First-principles data

crystal	system	functional	remark	result
heavily doped InGaZnO₄ (R3m) in which 1.4×10²¹ niobium atoms per cm³ replace 11.1% of the indium atoms	crystal with Ga and Zn in separate layers, periodic array of neutral dopants, at the undoped r2SCAN lattice, site symmetry m, no spin-orbit coupling	TASK on r2SCAN geometries	not checked against measurements; another form is close in energy, and other methods may prefer it; dopant states pin the Fermi level, so the carrier count is an estimate	Fermi level above the conduction band edge 0.974 eV
4H-SiC (P63mc) with P on 0.781% of the Si sites (3.8×10²⁰ cm⁻³)	periodic array of neutral dopants, site beside 4 C (quasi-cubic), at the undoped r2SCAN lattice, site symmetry 3m, no spin-orbit coupling	TASK on r2SCAN geometries	not checked against measurements; another form is close in energy, and other methods may prefer it	Fermi level above the conduction band edge (undoped host with as many electrons in jellium) 0.246 eV
GaN:Sn (P63mc, [Sn] = 1.2×10²¹ cm⁻³, 2.78% of Ga sites)	periodic array of neutral dopants, at the undoped r2SCAN lattice, no spin-orbit coupling	HSE06 on r2SCAN geometries	not checked against measurements	Fermi level above the conduction band edge (undoped host with as many electrons in rigid bands) 1.329 eV; density of states at the Fermi level (undoped host with as many electrons in rigid bands) 2e+21 per eV per cm³
Si3Ge (P-4m2) with Bi on 2.08% of the Ge sites (2.5×10²⁰ cm⁻³)	ordered alloy, periodic array of neutral dopants, at the undoped r2SCAN lattice, no spin-orbit coupling	TASK on r2SCAN geometries	not checked against measurements; the sampled k-points may miss some valleys	Fermi level above the conduction band edge (undoped host with as many electrons in jellium) 0.299 eV
R3m phase of InGaZnO₄ with hafnium impurities occupying 6.25% of the gallium lattice sites (7.7×10²⁰ per cm³)	crystal with Ga and Zn in separate layers, periodic array of neutral dopants, at the undoped r2SCAN lattice, no spin-orbit coupling	r2SCAN	not checked against measurements	Fermi level above the conduction band edge (undoped host with as many electrons in rigid bands) 1.000 eV; density of states at the Fermi level (undoped host with as many electrons in rigid bands) 1.5e+21 per eV per cm³
GaN:Sn (P63mc, [Sn] = 2.7×10²¹ cm⁻³, 6.25% of Ga sites)	periodic array of neutral dopants, at the undoped r2SCAN lattice, no spin-orbit coupling	TASK on r2SCAN geometries	not checked against measurements; the Fermi level is uncertain	Fermi level above the conduction band edge 1.699 eV
F-43m 3C-SiC with 1.56% As occupancy of the Si site (7.6×10²⁰ cm⁻³)	periodic array of neutral dopants, at the undoped r2SCAN lattice, no spin-orbit coupling	TASK on r2SCAN geometries	not checked against measurements	Fermi level above the conduction band edge 0.446 eV
F-43m SiGe containing 8.7×10²⁰ cm⁻³ of P_Ge defects (3.7% of Ge sites)	ordered alloy, periodic array of neutral dopants, at the undoped r2SCAN lattice, no spin-orbit coupling	r2SCAN	not checked against measurements	Fermi level above the conduction band edge (undoped host with as many electrons in rigid bands) 0.260 eV; density of states at the Fermi level (undoped host with as many electrons in rigid bands) 5.3e+21 per eV per cm³
In2O3 (Ia-3) with Sn on 3.12% of the In sites (9.5×10²⁰ cm⁻³)	periodic array of neutral dopants, site beside 6 O, at the undoped r2SCAN lattice, site symmetry -3, no spin-orbit coupling	LAK on r2SCAN geometries	not checked against measurements; another form is close in energy, and other methods may prefer it	Fermi level above the conduction band edge 1.164 eV
antimony-doped silicon (Fd-3m) with a substitutional dopant concentration of 7.7×10²⁰ cm⁻³ (1.56 at.%)	periodic array of neutral dopants, at the undoped r2SCAN lattice, no spin-orbit coupling	TASK on r2SCAN geometries	not checked against measurements	Fermi level above the conduction band edge (undoped host with as many electrons in jellium) 0.248 eV
Br-doped SnO₂ (P42/mnm, 2.08% of O sites substituted, 1.1×10²¹ cm⁻³)	periodic array of neutral dopants, at the undoped r2SCAN lattice, site symmetry m, no spin-orbit coupling	r2SCAN	not checked against measurements; another form is close in energy, and other methods may prefer it	Fermi level above the conduction band edge (undoped host with as many electrons in rigid bands) 1.293 eV; density of states at the Fermi level (undoped host with as many electrons in rigid bands) 1.8e+21 per eV per cm³
Ge (Fd-3m) with As on 1.56% of the Ge sites (6.8×10²⁰ cm⁻³)	periodic array of neutral dopants, at the undoped r2SCAN lattice, no spin-orbit coupling, conduction band edge taken at L	r2SCAN	not checked against measurements; the sampled k-points may miss some valleys	Fermi level above the conduction band edge (undoped host with as many electrons in jellium) 0.410 eV
β-Ga2O3 (C2/m) with H on 1.67% of the O sites (9.5×10²⁰ cm⁻³)	periodic array of neutral dopants, site beside 3 Ga (1 of them tetrahedral), at the undoped r2SCAN lattice, site symmetry m, no spin-orbit coupling	r2SCAN	not checked against measurements; another form is close in energy, and other methods may prefer it	Fermi level above the conduction band edge (undoped host with as many electrons in rigid bands) 1.043 eV; density of states at the Fermi level (undoped host with as many electrons in rigid bands) 1.7e+21 per eV per cm³
F-43m 3C-SiC with 0.926% P occupancy of the C site (4.5×10²⁰ cm⁻³)	periodic array of neutral dopants, at the undoped r2SCAN lattice, no spin-orbit coupling	LAK on r2SCAN geometries	not checked against measurements	Fermi level above the conduction band edge 0.279 eV
heavily doped InGaZnO₄ (R3m) in which 3.1×10²¹ aluminum atoms per cm³ replace 25% of the zinc atoms	crystal with Ga and Zn in separate layers, periodic array of neutral dopants, at the undoped r2SCAN lattice, no spin-orbit coupling	TASK on r2SCAN geometries	not checked against measurements	Fermi level above the conduction band edge (undoped host with as many electrons in jellium) 1.933 eV
R3m phase of InGaZnO₄ with titanium impurities occupying 6.25% of the indium lattice sites (7.7×10²⁰ per cm³)	crystal with Ga and Zn in separate layers, periodic array of neutral dopants, at the undoped r2SCAN lattice, no spin-orbit coupling	r2SCAN	not checked against measurements	Fermi level above the conduction band edge (undoped host with as many electrons in rigid bands) 1.000 eV; density of states at the Fermi level (undoped host with as many electrons in rigid bands) 1.5e+21 per eV per cm³